First-principles data

Fe5Pt4Mn (P4/mmm) / r2SCAN meta-GGA / formation energy: -0.26 eV/atom
Cu4Ge2Se3S3 (Pmm2), Pmm2 order with 50% unlike pairs / DFT-LDA (remark: doubtful: it includes the strain energy of another functional's geometry) / formation energy: -0.26 eV/atom
GaVSe4 (P-1) / PET-OMat-S (machine-learned potential) / formation energy: -0.41 eV/atom
AuHg2AlS4 (I-42m) / DFT (PBEsol) / formation energy: -0.38 eV/atom
Ti2Co3Al (P4/mmm) / vdW-DF-C09 (remark: doubtful: it includes the strain energy of another functional's geometry) / formation energy: -0.52 eV/atom
WNiCoCu (F-43m) / DFT-LDA (remark: doubtful: it includes the strain energy of another functional's geometry) / formation energy: 0.10 eV/atom
Sc5Pt4In (P4/mmm) / r2SCAN meta-GGA / formation energy: -1.16 eV/atom
LuPd5Al4 (P4/mmm) / r2SCAN+SOC / formation energy: -0.89 eV/atom
HfZrO4 (hafnium zirconate) (P4/nmm) / WC (remark: doubtful: it includes the strain energy of another functional's geometry) / formation energy: -3.62 eV/atom
TiNiAl6 (C2) / DFT-LDA (remark: doubtful: it includes the strain energy of another functional's geometry) / formation energy: -0.30 eV/atom
Mg10N4SeS3 (P1) / DFT (PBEsol) / formation energy: -0.97 eV/atom
MgCoCu2B (P4/mmm) / DFT (PBEsol) / formation energy: 0.00 eV/atom
MgTiCl6 (P-3) / mBEEF (remark: doubtful: it includes the strain energy of another functional's geometry) / formation energy: -1.85 eV/atom
Hf2FeIr2NiAl2 (P-4m2) / PET-OMat-S (machine-learned potential) / formation energy: -0.78 eV/atom
Sc4SnSiS2 (I-4m2) / DFT (PBEsol) / formation energy: -1.27 eV/atom
Na2MgZrSeS3 (P1) / BEEF-vdW (remark: doubtful: it includes the strain energy of another functional's geometry) / formation energy: -1.47 eV/atom
InAlPAs (Cm) / vdW-DF2 (remark: doubtful: it includes the strain energy of another functional's geometry) / formation energy: -0.43 eV/atom
Cu3CdO4 (R-3m) / r2SCAN meta-GGA / formation energy: -0.70 eV/atom
W2TiS6 (P-6m2) / MS1 (remark: doubtful: it includes the strain energy of another functional's geometry) / formation energy: -0.89 eV/atom
TiPdGe (F-43m) / r2SCAN meta-GGA / formation energy: -0.68 eV/atom
BiSb5S2Te7 (Cm) / DFT-LDA (remark: doubtful: it includes the strain energy of another functional's geometry) / formation energy: -0.12 eV/atom
Li3CrH6 (C2/m) / GAM / formation energy: -0.05 eV/atom
ZnAl2HfN4 (Pm) / DFT-LDA (remark: doubtful: it includes the strain energy of another functional's geometry) / formation energy: -1.38 eV/atom
Cu5Ni7 (P3m1) / PET-OMat-S (machine-learned potential) / formation energy: 0.02 eV/atom